Simulation summary

We ran MACE-MPA-0 (machine-learned potential) on Fe5Co4Ni (P4/m) and found that its mean atomic volume is 12 Å3/atom. When PtNi2Co8 (C2/m, No. 12) is calculated with EAM (force field), the mean atomic volume is 11 Å3/atom. When AlCrTiC (P-6m2, No. 187) is calculated with DFT (r2SCAN), the mean atomic volume is 12 Å3/atom. We ran DFT-LDA on Tl2SrO2 (R-3m, No. 166) and found that its mean atomic volume is 19 Å3/atom. When Pt3YAs (I4mm, No. 107) is calculated with DFT (PBEsol), the mean atomic volume is 18 Å3/atom. When W5Nb3Ta (Imm2, No. 44) is calculated with PET-OMat-S (machine-learned potential), the mean atomic volume is 17 Å3/atom. When RbCs2AsF6 (Fm-3m, No. 225) is calculated with r2SCAN+rVV10, the mean atomic volume is 20 Å3/atom. We ran DFT-LDA on Al2PtRh (P4/mmm, No. 123) and found that its mean atomic volume is 13 Å3/atom.